Computed values

* InSc₂Se (space group R3̄m, #166), +1.5% uniaxial strain along [11-20]: PBEsol cell volume per atom 21.8 A^3/atom